DFT results

SnSi2Ge (#8) / GGA-PBEsol / energy of mixing from Si3Ge and Sn3Ge in the C2/m structure: 60.18 meV/atom